DFT results

the reaction MoCp(CO)(NO)* → MoCp(CO)* + NO* on Mo(321) by harmonic transition-state theory on r2SCAN+rVV10//rev-vdW-DF2 (remark: the same calculation in rev-vdW-DF2 missed its lab check on barriers; the barrier may be far too high, as the path may not begin at the reactant's lowest pose) -> 200 °C forward rate constant, log10(k/s⁻¹) 5.4, 300 °C forward rate constant, log10(k/s⁻¹) 6.8, 400 °C forward rate constant, log10(k/s⁻¹) 7.7, log10 of the reverse reaction rate per site in s⁻¹ at unit coverages and 300 °C 3.3
amorphous InGaZnO4 quenched at 3 K/ps, Zn atom (bonded to 4 O at 1.93 to 2.13 Å) (the higher in coupling of 2 such), pristine structure from quench run 2 by r2SCAN with semicore states (remark: such values missed their lab check; a learned potential made the glass) -> ⁶⁷Zn quadrupole coupling constant (C_Q) 25.3 MHz
the aqueous cleavage of the Si-N bond of Si(NHSiH3)3-NH2 (a cluster model of silicon nitride) by HF with H3PO4, 3 further explicit waters, etchant at 1 mol/L, its parts already together, associative path by r2SCAN-D4/SMD//B3LYP-D4 (remark: this method missed its lab check) -> product-complex free energy at 25 °C, referenced to the free reactants -86.9 kJ/mol
GaAs (F-43m), C_As substitutional defect at a 30° Shockley partial with As core, Burgers vector 1/6⟨112⟩, line along ⟨110⟩, glide plane (111), core structure: glide set, with its core atoms paired along the line, one defect per 16.0 Å of line by HSE06 on r2SCAN geometries (remark: the same calculation in r2SCAN missed its lab check in Si; includes the potential of a charged line, which depends on the cell) -> E_b to the dislocation (q = -1, E_b > 0 attractive) 0.55 eV